Relaxed structures from a DFT study of AlH(CH3)2 adsorbed on Al-terminated RuAl(100) precovered with 3.1 (Cp) per nm²

They can include metastable forms and reference structures, such as a clean host or a free molecule. Learned potentials proposed many of the starting structures, and made any amorphous part.

A slab (Al73C27H32Ru54), relaxed in rev-vdW-DF2 with the first 72 atoms held:
186
Lattice="12.6974 0 0 0 12.6974 0 0 0 30" pbc="T T F"
Al 0 0 6
Al 4.233 0 6
Al 8.465 0 6
Al 2.116 2.116 6
Al 6.349 2.116 6
Al 10.581 2.116 6
Al 0 4.233 6
Al 4.233 4.233 6
Al 8.465 4.233 6
Al 2.116 6.349 6
Al 6.349 6.349 6
Al 10.581 6.349 6
Al 0 8.465 6
Al 4.233 8.465 6
Al 8.465 8.465 6
Al 2.116 10.581 6
Al 6.349 10.581 6
Al 10.581 10.581 6
Ru 2.116 0 7.496
Ru 6.349 0 7.496
Ru 10.581 0 7.496
Ru 0 2.116 7.496
Ru 4.233 2.116 7.496
Ru 8.465 2.116 7.496
Ru 2.116 4.233 7.496
Ru 6.349 4.233 7.496
Ru 10.581 4.233 7.496
Ru 0 6.349 7.496
Ru 4.233 6.349 7.496
Ru 8.465 6.349 7.496
Ru 2.116 8.465 7.496
Ru 6.349 8.465 7.496
Ru 10.581 8.465 7.496
Ru 0 10.581 7.496
Ru 4.233 10.581 7.496
Ru 8.465 10.581 7.496
Al 0 0 8.993
Al 4.233 0 8.993
Al 8.465 0 8.993
Al 2.116 2.116 8.993
Al 6.349 2.116 8.993
Al 10.581 2.116 8.993
Al 0 4.233 8.993
Al 4.233 4.233 8.993
Al 8.465 4.233 8.993
Al 2.116 6.349 8.993
Al 6.349 6.349 8.993
Al 10.581 6.349 8.993
Al 0 8.465 8.993
Al 4.233 8.465 8.993
Al 8.465 8.465 8.993
Al 2.116 10.581 8.993
Al 6.349 10.581 8.993
Al 10.581 10.581 8.993
Ru 2.116 0 10.489
Ru 6.349 0 10.489
Ru 10.581 0 10.489
Ru 0 2.116 10.489
Ru 4.233 2.116 10.489
Ru 8.465 2.116 10.489
Ru 2.116 4.233 10.489
Ru 6.349 4.233 10.489
Ru 10.581 4.233 10.489
Ru 0 6.349 10.489
Ru 4.233 6.349 10.489
Ru 8.465 6.349 10.489
Ru 2.116 8.465 10.489
Ru 6.349 8.465 10.489
Ru 10.581 8.465 10.489
Ru 0 10.581 10.489
Ru 4.233 10.581 10.489
Ru 8.465 10.581 10.489
Al 2.103 2.118 11.943
Al 10.562 6.332 11.945
Al 8.475 0.039 12.004
Al 12.672 0.003 11.971
Al 6.377 2.119 11.98
Al 10.557 2.103 12.003
Al 4.242 4.247 11.952
Al 8.473 4.217 11.999
Al 12.69 4.21 11.958
Al 2.13 6.364 11.963
Al 6.34 6.353 11.971
Al 0.034 8.481 11.957
Al 4.233 8.465 11.985
Al 8.452 8.46 11.964
Al 2.115 10.55 11.982
Al 6.332 10.581 11.965
Al 10.588 10.601 11.962
Al 4.243 12.671 11.953
Ru 0.014 6.334 13.429
Ru 10.584 8.471 13.45
Ru 2.103 12.672 13.44
Ru 6.341 0 13.517
Ru 4.227 2.104 13.482
Ru 2.109 4.223 13.488
Ru 6.363 4.248 13.517
Ru 10.59 4.223 13.527
Ru 4.191 6.379 13.536
Ru 8.468 6.375 13.543
Ru 6.35 8.467 13.524
Ru 8.472 10.577 13.477
Ru 12.683 10.574 13.529
Ru 0.001 2.128 13.552
Ru 2.163 8.472 13.601
Ru 4.218 10.531 13.568
Ru 10.595 12.683 13.572
Ru 8.448 2.142 13.72
Al 2.126 2.071 14.75
Al 4.228 4.24 14.713
Al 10.639 6.359 14.727
Al 0.003 8.426 14.736
Al 4.183 12.671 14.748
Al 6.325 6.367 14.788
Al 6.378 10.584 14.781
Al 6.261 2.132 14.853
Al 10.641 2.108 14.884
Al 0.011 4.286 14.88
Al 8.484 4.321 14.924
Al 2.039 6.318 14.873
Al 8.492 8.504 14.896
Al 10.536 10.546 14.871
Al 2.091 10.632 14.931
Al 8.46 12.628 14.888
Al 0.053 12.688 14.851
Al 4.306 8.443 15.072
H 8.438 0.374 16.511
Al 8.509 2.169 16.515
H 5.955 0.783 16.832
H 8.629 5.356 16.839
H 5.01 5.806 16.962
H 3.147 7.749 16.953
C 8.997 8.677 17.044
H 11.339 2.61 17.09
C 8.354 4.309 17.079
C 0.47 4.676 17.125
C 1.911 11.091 17.134
C 10.47 1.945 17.222
H 4.434 3.019 17.231
C 1.452 5.744 17.194
H 9.149 7.602 17.173
C 4.207 7.931 17.189
C 10.05 9.665 17.219
H 10.831 0.908 17.256
H 0.727 3.623 17.259
H 2.522 5.583 17.345
H 11.114 9.44 17.299
H 12.391 11.456 17.323
C 0.698 11.872 17.251
C 6.239 1.698 17.366
H 7.319 4.374 17.443
C 11.908 5.252 17.447
H 6.798 8.853 17.387
C 7.772 9.329 17.379
H 1.95 10.028 17.386
C 2.997 12.001 17.385
C 1.058 0.508 17.502
H 10.968 4.714 17.533
C 5.038 6.76 17.493
C 0.757 6.926 17.543
H 4.046 11.717 17.473
C 2.477 0.588 17.569
C 9.439 10.863 17.629
H 0.366 1.327 17.687
C 12.078 6.633 17.654
H 1.215 7.895 17.742
C 8.037 10.665 17.693
H 3.058 1.478 17.802
C 5.336 2.727 17.77
H 9.001 4.082 17.941
H 11.295 7.335 17.931
H 9.962 11.787 17.865
H 7.291 11.413 17.958
H 10.128 2.187 18.248
C 4.438 8.838 18.309
C 7.292 1.662 18.39
H 3.933 9.788 18.464
H 7.924 0.796 18.589
C 5.754 7.005 18.651
C 5.805 3.312 18.951
H 6.496 6.342 19.096
C 5.371 8.287 19.162
C 6.986 2.65 19.343
H 5.343 4.154 19.463
H 5.779 8.757 20.056
H 7.573 2.869 20.234

A slab (Al73C27H32Ru54), relaxed in rev-vdW-DF2 with the first 72 atoms held:
186
Lattice="12.6974 0 0 0 12.6974 0 0 0 30" pbc="T T F"
Al 0 0 6
Al 4.233 0 6
Al 8.465 0 6
Al 2.116 2.116 6
Al 6.349 2.116 6
Al 10.581 2.116 6
Al 0 4.233 6
Al 4.233 4.233 6
Al 8.465 4.233 6
Al 2.116 6.349 6
Al 6.349 6.349 6
Al 10.581 6.349 6
Al 0 8.465 6
Al 4.233 8.465 6
Al 8.465 8.465 6
Al 2.116 10.581 6
Al 6.349 10.581 6
Al 10.581 10.581 6
Ru 2.116 0 7.496
Ru 6.349 0 7.496
Ru 10.581 0 7.496
Ru 0 2.116 7.496
Ru 4.233 2.116 7.496
Ru 8.465 2.116 7.496
Ru 2.116 4.233 7.496
Ru 6.349 4.233 7.496
Ru 10.581 4.233 7.496
Ru 0 6.349 7.496
Ru 4.233 6.349 7.496
Ru 8.465 6.349 7.496
Ru 2.116 8.465 7.496
Ru 6.349 8.465 7.496
Ru 10.581 8.465 7.496
Ru 0 10.581 7.496
Ru 4.233 10.581 7.496
Ru 8.465 10.581 7.496
Al 0 0 8.993
Al 4.233 0 8.993
Al 8.465 0 8.993
Al 2.116 2.116 8.993
Al 6.349 2.116 8.993
Al 10.581 2.116 8.993
Al 0 4.233 8.993
Al 4.233 4.233 8.993
Al 8.465 4.233 8.993
Al 2.116 6.349 8.993
Al 6.349 6.349 8.993
Al 10.581 6.349 8.993
Al 0 8.465 8.993
Al 4.233 8.465 8.993
Al 8.465 8.465 8.993
Al 2.116 10.581 8.993
Al 6.349 10.581 8.993
Al 10.581 10.581 8.993
Ru 2.116 0 10.489
Ru 6.349 0 10.489
Ru 10.581 0 10.489
Ru 0 2.116 10.489
Ru 4.233 2.116 10.489
Ru 8.465 2.116 10.489
Ru 2.116 4.233 10.489
Ru 6.349 4.233 10.489
Ru 10.581 4.233 10.489
Ru 0 6.349 10.489
Ru 4.233 6.349 10.489
Ru 8.465 6.349 10.489
Ru 2.116 8.465 10.489
Ru 6.349 8.465 10.489
Ru 10.581 8.465 10.489
Ru 0 10.581 10.489
Ru 4.233 10.581 10.489
Ru 8.465 10.581 10.489
Al 12.691 0.003 11.96
Al 2.118 2.128 11.962
Al 6.339 2.107 11.954
Al 10.591 2.115 11.96
Al 4.226 4.233 11.962
Al 12.693 4.217 11.963
Al 8.476 4.255 11.962
Al 2.122 6.362 11.975
Al 6.346 6.352 11.96
Al 10.567 6.362 11.969
Al 0.006 8.475 11.976
Al 4.222 8.462 11.983
Al 8.466 8.455 11.982
Al 2.113 10.555 11.973
Al 6.353 10.592 11.966
Al 10.588 10.578 11.976
Al 4.248 12.687 11.966
Al 8.459 12.69 11.961
Ru 2.139 -0.001 13.445
Ru 6.321 0.029 13.539
Ru 4.262 2.102 13.531
Ru 8.445 2.143 13.472
Ru 2.098 4.223 13.517
Ru 6.365 4.211 13.477
Ru 10.579 4.237 13.524
Ru 0.012 6.333 13.464
Ru 4.183 6.357 13.546
Ru 6.346 8.472 13.502
Ru 4.229 10.564 13.537
Ru 8.501 10.568 13.529
Ru 12.687 10.581 13.543
Ru 10.586 12.679 13.519
Ru 0.004 2.134 13.56
Ru 8.473 6.342 13.574
Ru 2.138 8.465 13.611
Ru 10.555 8.5 13.56
Al 8.453 0.027 14.733
Al 4.233 4.226 14.734
Al 6.32 6.331 14.705
Al 6.375 10.6 14.733
Al 0.04 0.005 14.772
Al 2.144 2.059 14.799
Al 10.544 2.103 14.753
Al 10.63 6.369 14.782
Al 12.683 8.441 14.777
Al 2.111 10.642 14.824
Al 6.393 2.128 14.924
Al 8.476 4.207 14.895
Al 12.68 4.265 14.883
Al 2.041 6.325 14.94
Al 8.432 8.455 14.935
Al 4.193 12.686 14.921
Al 4.266 8.429 14.956
Al 10.619 10.608 15.038
H 8.36 8.465 16.693
H 6.553 7.019 16.851
H 5.04 9.434 16.894
H 9.216 10.594 16.927
C 3.876 0.078 17.129
H 6.406 4.553 17.116
C 10.298 10.691 17.114
C 6.757 2.347 17.224
C 7.111 3.729 17.184
H 1.635 3.753 17.169
C 1.034 4.659 17.18
C 1.555 5.999 17.165
C 3.008 1.218 17.322
C 8.515 3.842 17.283
C 4.805 8.431 17.275
H 3.402 10.596 17.324
C 3.036 11.616 17.269
H 4.935 0.066 17.401
H 3.351 2.247 17.439
C 12.338 4.721 17.351
H 9.062 4.773 17.442
H 2.593 6.242 17.409
C 0.445 6.864 17.439
C 1.712 12.026 17.438
C 1.696 0.757 17.482
C 7.971 1.619 17.494
H 5.755 1.994 17.468
C 9.03 2.517 17.513
H 11.674 3.869 17.491
C 11.977 6.099 17.514
H 10.383 0.208 17.581
C 5.858 7.451 17.595
H 0.506 7.946 17.576
H 10.798 8.546 17.596
H 0.852 11.377 17.582
H 8.032 0.546 17.682
H 0.814 1.372 17.665
H 10.074 2.276 17.719
H 10.976 6.463 17.748
H 6.851 10.993 17.716
C 10.942 9.597 17.833
C 10.715 11.899 17.824
C 3.82 8.277 18.281
Al 7.6 8.556 18.26
H 2.964 8.934 18.438
C 7.11 10.431 18.634
C 5.36 6.651 18.666
C 11.725 10.117 18.84
C 11.567 11.548 18.846
H 5.858 5.773 19.075
H 8.726 6.363 19.111
C 4.142 7.181 19.101
H 7.935 10.972 19.125
H 6.229 10.48 19.296
C 8.601 7.39 19.49
H 12.357 9.55 19.524
H 12.068 12.232 19.53
H 9.598 7.791 19.725
H 3.545 6.812 19.933
H 8.047 7.309 20.441

A slab (Al73C27H32Ru54), relaxed in rev-vdW-DF2 with the first 72 atoms held:
186
Lattice="12.6974 0 0 0 12.6974 0 0 0 30" pbc="T T F"
Al 0 0 6
Al 4.233 0 6
Al 8.465 0 6
Al 2.116 2.116 6
Al 6.349 2.116 6
Al 10.581 2.116 6
Al 0 4.233 6
Al 4.233 4.233 6
Al 8.465 4.233 6
Al 2.116 6.349 6
Al 6.349 6.349 6
Al 10.581 6.349 6
Al 0 8.465 6
Al 4.233 8.465 6
Al 8.465 8.465 6
Al 2.116 10.581 6
Al 6.349 10.581 6
Al 10.581 10.581 6
Ru 2.116 0 7.496
Ru 6.349 0 7.496
Ru 10.581 0 7.496
Ru 0 2.116 7.496
Ru 4.233 2.116 7.496
Ru 8.465 2.116 7.496
Ru 2.116 4.233 7.496
Ru 6.349 4.233 7.496
Ru 10.581 4.233 7.496
Ru 0 6.349 7.496
Ru 4.233 6.349 7.496
Ru 8.465 6.349 7.496
Ru 2.116 8.465 7.496
Ru 6.349 8.465 7.496
Ru 10.581 8.465 7.496
Ru 0 10.581 7.496
Ru 4.233 10.581 7.496
Ru 8.465 10.581 7.496
Al 0 0 8.993
Al 4.233 0 8.993
Al 8.465 0 8.993
Al 2.116 2.116 8.993
Al 6.349 2.116 8.993
Al 10.581 2.116 8.993
Al 0 4.233 8.993
Al 4.233 4.233 8.993
Al 8.465 4.233 8.993
Al 2.116 6.349 8.993
Al 6.349 6.349 8.993
Al 10.581 6.349 8.993
Al 0 8.465 8.993
Al 4.233 8.465 8.993
Al 8.465 8.465 8.993
Al 2.116 10.581 8.993
Al 6.349 10.581 8.993
Al 10.581 10.581 8.993
Ru 2.116 0 10.489
Ru 6.349 0 10.489
Ru 10.581 0 10.489
Ru 0 2.116 10.489
Ru 4.233 2.116 10.489
Ru 8.465 2.116 10.489
Ru 2.116 4.233 10.489
Ru 6.349 4.233 10.489
Ru 10.581 4.233 10.489
Ru 0 6.349 10.489
Ru 4.233 6.349 10.489
Ru 8.465 6.349 10.489
Ru 2.116 8.465 10.489
Ru 6.349 8.465 10.489
Ru 10.581 8.465 10.489
Ru 0 10.581 10.489
Ru 4.233 10.581 10.489
Ru 8.465 10.581 10.489
Al 4.234 0.009 11.953
Al 8.468 0.004 11.987
Al 2.119 2.104 11.953
Al 6.352 2.107 11.963
Al 10.569 2.119 11.976
Al 4.237 4.244 11.958
Al 8.481 4.221 11.989
Al 12.668 4.245 11.966
Al 6.342 6.349 11.97
Al 10.585 6.335 11.965
Al 2.127 6.365 11.968
Al 4.227 8.446 11.972
Al 0.022 8.457 11.97
Al 8.459 8.48 11.967
Al 2.104 10.582 11.962
Al 6.375 10.569 11.968
Al 10.569 10.596 11.975
Al 12.69 12.693 11.961
Ru 2.099 4.221 13.445
Ru 4.246 10.568 13.438
Ru 2.119 0.034 13.548
Ru 0.011 2.135 13.485
Ru 4.205 2.104 13.524
Ru 6.343 4.23 13.49
Ru 0.001 6.35 13.537
Ru 8.455 6.338 13.503
Ru 6.338 8.443 13.535
Ru 10.613 8.488 13.473
Ru 0 10.566 13.514
Ru 6.365 12.678 13.518
Ru 8.46 2.124 13.565
Ru 10.586 4.24 13.598
Ru 4.264 6.381 13.581
Ru 2.115 8.46 13.559
Ru 8.457 10.596 13.581
Ru 10.554 12.67 13.55
Al 12.686 0.015 14.728
Al 6.322 2.108 14.748
Al 4.186 4.233 14.746
Al 8.489 8.451 14.746
Al 10.601 2.098 14.768
Al 2.127 6.303 14.777
Al 10.565 6.396 14.775
Al 2.166 10.596 14.758
Al 6.3 10.561 14.848
Al 4.252 12.648 14.771
Al 2.093 2.187 14.927
Al 0.056 4.228 14.884
Al 8.436 4.275 14.947
Al 6.393 6.312 14.916
Al 4.224 8.539 14.934
Al 12.692 8.457 14.913
Al 10.58 10.546 14.92
Al 8.449 0.009 14.978
H 8.42 12.641 16.7
H 5.655 4.941 17.023
H 11.459 0.324 17.139
C 1.81 2.653 17.146
H 7.778 3.387 17.108
C 7.865 4.477 17.064
C 0.686 3.569 17.213
C 6.671 5.315 17.155
C 12.422 8.612 17.242
C 4.363 9.041 17.164
C 5.608 9.772 17.233
C 12.169 10.009 17.212
C 10.768 10.219 17.216
H 0.225 10.795 17.2
H 9.773 2.451 17.276
H 6.599 9.322 17.288
H 1.71 1.594 17.404
H 12.349 3.247 17.358
C 2.985 3.428 17.412
H 4.264 7.987 17.438
C 11.147 7.962 17.417
C 10.155 8.933 17.396
C 3.322 10.008 17.381
C 5.315 11.133 17.405
H 10.287 11.172 17.441
H 6.205 1.777 17.464
H 3.989 3.019 17.538
C 1.198 4.857 17.463
H 0.693 8.159 17.466
H 9.085 8.768 17.503
H 2.27 9.767 17.529
C 3.899 11.28 17.491
H 6.045 11.93 17.522
C 2.615 4.774 17.559
H 0.599 5.755 17.616
H 11.002 6.891 17.557
H 3.366 12.211 17.688
C 8.883 5.168 17.798
H 3.289 5.601 17.783
C 7.008 6.457 17.901
C 11.19 0.878 18.038
H 9.893 4.791 17.962
C 10.094 1.829 18.124
H 6.324 7.256 18.182
C 8.371 6.373 18.274
Al 8.42 0.594 18.357
C 6.676 1.572 18.448
H 8.915 7.109 18.86
H 5.95 0.966 19.017
H 6.759 2.541 18.966
H 8.144 10.815 19.075
C 11.755 0.745 19.295
C 10.104 2.319 19.494
C 8.587 11.716 19.531
H 12.542 0.043 19.571
H 9.624 11.476 19.805
H 9.437 3.082 19.893
C 11.082 1.626 20.192
H 8.03 11.904 20.464
H 11.282 1.713 21.259

A slab (Al73C27H32Ru54), relaxed in rev-vdW-DF2 with the first 72 atoms held:
186
Lattice="12.6974 0 0 0 12.6974 0 0 0 30" pbc="T T F"
Al 0 0 6
Al 4.233 0 6
Al 8.465 0 6
Al 2.116 2.116 6
Al 6.349 2.116 6
Al 10.581 2.116 6
Al 0 4.233 6
Al 4.233 4.233 6
Al 8.465 4.233 6
Al 2.116 6.349 6
Al 6.349 6.349 6
Al 10.581 6.349 6
Al 0 8.465 6
Al 4.233 8.465 6
Al 8.465 8.465 6
Al 2.116 10.581 6
Al 6.349 10.581 6
Al 10.581 10.581 6
Ru 2.116 0 7.496
Ru 6.349 0 7.496
Ru 10.581 0 7.496
Ru 0 2.116 7.496
Ru 4.233 2.116 7.496
Ru 8.465 2.116 7.496
Ru 2.116 4.233 7.496
Ru 6.349 4.233 7.496
Ru 10.581 4.233 7.496
Ru 0 6.349 7.496
Ru 4.233 6.349 7.496
Ru 8.465 6.349 7.496
Ru 2.116 8.465 7.496
Ru 6.349 8.465 7.496
Ru 10.581 8.465 7.496
Ru 0 10.581 7.496
Ru 4.233 10.581 7.496
Ru 8.465 10.581 7.496
Al 0 0 8.993
Al 4.233 0 8.993
Al 8.465 0 8.993
Al 2.116 2.116 8.993
Al 6.349 2.116 8.993
Al 10.581 2.116 8.993
Al 0 4.233 8.993
Al 4.233 4.233 8.993
Al 8.465 4.233 8.993
Al 2.116 6.349 8.993
Al 6.349 6.349 8.993
Al 10.581 6.349 8.993
Al 0 8.465 8.993
Al 4.233 8.465 8.993
Al 8.465 8.465 8.993
Al 2.116 10.581 8.993
Al 6.349 10.581 8.993
Al 10.581 10.581 8.993
Ru 2.116 0 10.489
Ru 6.349 0 10.489
Ru 10.581 0 10.489
Ru 0 2.116 10.489
Ru 4.233 2.116 10.489
Ru 8.465 2.116 10.489
Ru 2.116 4.233 10.489
Ru 6.349 4.233 10.489
Ru 10.581 4.233 10.489
Ru 0 6.349 10.489
Ru 4.233 6.349 10.489
Ru 8.465 6.349 10.489
Ru 2.116 8.465 10.489
Ru 6.349 8.465 10.489
Ru 10.581 8.465 10.489
Ru 0 10.581 10.489
Ru 4.233 10.581 10.489
Ru 8.465 10.581 10.489
Al 6.348 6.362 11.949
Al 0.03 12.69 11.944
Al 4.23 0.031 11.976
Al 2.144 2.118 11.988
Al 6.331 2.098 11.974
Al 10.584 2.139 11.952
Al 4.22 4.223 11.963
Al 8.488 4.239 11.958
Al 12.692 4.261 11.983
Al 2.091 6.344 11.999
Al 10.605 6.345 11.997
Al 12.685 8.44 12.007
Al 4.237 8.457 11.957
Al 8.469 8.46 11.981
Al 10.581 10.549 11.955
Al 2.097 10.592 11.962
Al 6.363 10.59 11.958
Al 8.435 12.687 11.956
Ru 10.588 0 13.396
Ru 6.374 4.22 13.435
Ru 4.213 10.599 13.412
Ru 0.029 2.08 13.471
Ru 8.465 2.115 13.496
Ru 2.133 4.222 13.533
Ru 4.243 6.386 13.523
Ru 8.443 6.354 13.523
Ru 2.117 8.466 13.519
Ru 6.371 8.46 13.545
Ru 0.021 10.613 13.508
Ru 8.458 10.553 13.523
Ru 2.098 0.032 13.576
Ru 6.352 0.038 13.568
Ru 4.224 2.087 13.59
Ru 10.548 4.189 13.56
Ru 10.551 8.479 13.556
Ru 0.017 6.362 13.796
Al 12.687 4.116 14.74
Al 4.299 4.24 14.732
Al 6.297 10.596 14.74
Al 10.601 2.022 14.839
Al 6.343 6.303 14.79
Al 10.489 6.326 14.783
Al 4.24 8.564 14.818
Al 2.159 10.586 14.848
Al 10.586 10.645 14.776
Al 8.52 12.687 14.76
Al 12.626 0.007 14.871
Al 6.362 2.187 14.925
Al 8.41 4.216 14.877
Al 2.238 6.344 14.907
Al 12.676 8.628 14.872
Al 4.227 12.623 14.874
Al 2.107 2.12 15.05
Al 8.463 8.428 15.052
Al 0.145 6.585 16.456
H 0.008 8.33 16.606
H 2.879 3.398 16.783
H 8.103 9.83 16.816
H 3.116 6.275 16.901
C 12.034 0.399 17.095
C 10.917 1.321 17.115
C 7.938 3.486 17.148
H 0.314 4.022 17.09
C 8.307 8.787 17.126
C 2.138 2.668 17.15
C 6.732 2.677 17.157
H 8.955 3.106 17.219
C 2.07 6.411 17.243
C 2.695 10.086 17.208
C 2.89 11.481 17.246
H 0.365 0.712 17.292
H 11.039 2.385 17.33
C 3.989 9.46 17.26
H 1.739 9.575 17.334
C 4.955 10.485 17.326
C 4.293 11.738 17.265
C 11.512 11.8 17.341
H 2.116 12.238 17.326
C 9.75 0.559 17.372
H 6.716 1.615 17.423
C 7.568 4.825 17.364
H 4.769 -0.001 17.475
C 5.658 3.571 17.452
C 6.154 4.878 17.526
H 8.248 5.667 17.468
H 6.188 8.07 17.481
H 4.16 8.409 17.495
H 6.02 10.337 17.506
H 12.105 10.893 17.465
C 10.108 11.896 17.477
H 8.754 0.958 17.554
C 0.902 3.28 17.633
H 11.205 4.835 17.581
H 4.634 3.267 17.655
C 11.494 5.886 17.736
H 10.572 6.487 17.704
H 9.438 11.083 17.74
H 5.576 5.769 17.769
C 7.208 8.137 17.849
H 10.464 9.018 17.813
H 1.897 5.543 17.903
H 2.1 7.324 17.859
C 9.463 8.643 18.02
H 3.517 1.301 18.332
C 2.577 1.841 18.277
H 11.88 5.976 18.767
C 0.591 2.802 18.881
C 7.681 7.62 19.028
C 9.083 7.935 19.135
C 1.64 1.9 19.282
H 12.401 3.042 19.465
H 7.109 7.041 19.753
H 9.733 7.634 19.956
H 1.678 1.363 20.23

A slab (Al73C27H32Ru54), relaxed in rev-vdW-DF2 with the first 72 atoms held:
186
Lattice="12.6974 0 0 0 12.6974 0 0 0 30" pbc="T T F"
Al 0 0 6
Al 4.233 0 6
Al 8.465 0 6
Al 2.116 2.116 6
Al 6.349 2.116 6
Al 10.581 2.116 6
Al 0 4.233 6
Al 4.233 4.233 6
Al 8.465 4.233 6
Al 2.116 6.349 6
Al 6.349 6.349 6
Al 10.581 6.349 6
Al 0 8.465 6
Al 4.233 8.465 6
Al 8.465 8.465 6
Al 2.116 10.581 6
Al 6.349 10.581 6
Al 10.581 10.581 6
Ru 2.116 0 7.496
Ru 6.349 0 7.496
Ru 10.581 0 7.496
Ru 0 2.116 7.496
Ru 4.233 2.116 7.496
Ru 8.465 2.116 7.496
Ru 2.116 4.233 7.496
Ru 6.349 4.233 7.496
Ru 10.581 4.233 7.496
Ru 0 6.349 7.496
Ru 4.233 6.349 7.496
Ru 8.465 6.349 7.496
Ru 2.116 8.465 7.496
Ru 6.349 8.465 7.496
Ru 10.581 8.465 7.496
Ru 0 10.581 7.496
Ru 4.233 10.581 7.496
Ru 8.465 10.581 7.496
Al 0 0 8.993
Al 4.233 0 8.993
Al 8.465 0 8.993
Al 2.116 2.116 8.993
Al 6.349 2.116 8.993
Al 10.581 2.116 8.993
Al 0 4.233 8.993
Al 4.233 4.233 8.993
Al 8.465 4.233 8.993
Al 2.116 6.349 8.993
Al 6.349 6.349 8.993
Al 10.581 6.349 8.993
Al 0 8.465 8.993
Al 4.233 8.465 8.993
Al 8.465 8.465 8.993
Al 2.116 10.581 8.993
Al 6.349 10.581 8.993
Al 10.581 10.581 8.993
Ru 2.116 0 10.489
Ru 6.349 0 10.489
Ru 10.581 0 10.489
Ru 0 2.116 10.489
Ru 4.233 2.116 10.489
Ru 8.465 2.116 10.489
Ru 2.116 4.233 10.489
Ru 6.349 4.233 10.489
Ru 10.581 4.233 10.489
Ru 0 6.349 10.489
Ru 4.233 6.349 10.489
Ru 8.465 6.349 10.489
Ru 2.116 8.465 10.489
Ru 6.349 8.465 10.489
Ru 10.581 8.465 10.489
Ru 0 10.581 10.489
Ru 4.233 10.581 10.489
Ru 8.465 10.581 10.489
Al 4.238 0.013 11.978
Al 12.69 0.01 11.967
Al 2.126 2.123 11.978
Al 6.323 2.116 11.97
Al 10.592 2.112 11.962
Al 0.006 4.233 11.979
Al 4.225 4.204 11.973
Al 8.472 4.252 11.965
Al 6.37 6.346 11.966
Al 10.575 6.343 11.966
Al 2.104 6.351 11.964
Al 0.011 8.457 11.962
Al 4.234 8.478 11.961
Al 8.45 8.459 11.97
Al 2.111 10.57 11.965
Al 6.35 10.579 11.967
Al 10.585 10.599 11.961
Al 8.462 12.681 11.965
Ru 8.444 2.107 13.445
Ru 4.253 6.344 13.439
Ru 6.321 0.012 13.523
Ru 6.35 4.226 13.514
Ru 10.603 4.238 13.534
Ru 6.376 8.444 13.535
Ru 10.559 8.49 13.457
Ru 0 10.581 13.525
Ru 4.212 10.575 13.515
Ru 8.485 10.589 13.526
Ru 2.136 12.679 13.485
Ru 4.266 2.117 13.611
Ru 12.686 2.147 13.556
Ru 2.106 4.232 13.551
Ru 0.005 6.326 13.551
Ru 8.436 6.354 13.573
Ru 2.114 8.486 13.559
Ru 10.572 12.673 13.554
Al 6.348 10.576 14.72
Al 0.027 0.012 14.757
Al 8.435 0.046 14.834
Al 2.123 2.091 14.778
Al 10.522 2.103 14.763
Al 8.474 4.195 14.777
Al 4.239 4.291 14.83
Al 2.168 6.358 14.773
Al 10.566 6.392 14.76
Al 4.254 8.409 14.785
Al 12.651 8.454 14.762
Al 6.415 2.123 14.938
Al 6.298 6.324 14.929
Al 8.509 8.477 14.917
Al 10.599 10.546 14.897
Al 2.098 10.612 14.905
Al 4.194 12.678 14.932
Al 0.028 4.253 15.027
H 11.311 3.985 16.843
C 7.511 0.635 17.23
C 6.837 1.915 17.154
C 12.345 4.143 17.179
C 5.915 6.266 17.152
C 8.948 8.616 17.206
C 9.296 9.998 17.238
H 4.108 10.173 17.172
C 3.437 11.026 17.218
C 3.84 12.396 17.228
C 4.97 5.178 17.264
C 10.703 10.112 17.281
H 8.588 10.821 17.253
C 2.032 10.966 17.324
H 7.01 12.366 17.261
C 8.878 0.866 17.448
H 0.3 2.012 17.388
H 5.787 2.036 17.438
C 7.846 2.906 17.424
H 5.239 4.127 17.36
C 3.688 5.714 17.437
H 6.97 6.172 17.432
C 5.155 7.471 17.354
C 10.172 7.879 17.367
C 11.232 8.779 17.401
H 4.85 0.026 17.475
C 2.654 0.471 17.485
H 10.21 6.798 17.521
C 3.801 7.136 17.491
H 7.961 8.23 17.467
H 5.587 8.466 17.463
H 1.45 10.059 17.493
H 11.258 11.031 17.478
C 1.561 12.311 17.525
H 9.642 0.107 17.605
H 2.633 1.552 17.626
C 9.081 2.272 17.555
H 7.67 3.97 17.586
H 2.775 5.139 17.571
H 12.284 8.532 17.564
C 0.391 3.038 17.736
H 2.982 7.83 17.678
H 0.525 12.59 17.724
H 10.017 2.762 17.814
H 12.337 6.311 17.869
C 12.626 5.277 18.056
H 9.719 5.167 18.594
C 1.16 3.485 18.799
C 0.873 4.867 19.002
H 1.828 2.884 19.413
Al 10.88 5.044 19.737
H 1.342 5.51 19.747
H 11.238 2.451 19.865
H 11.35 7.575 20.204
C 10.999 3.261 20.573
C 11.181 6.673 20.813
H 10.027 3.005 21.031
H 11.758 3.227 21.37
H 10.3 6.883 21.443
H 12.039 6.563 21.496
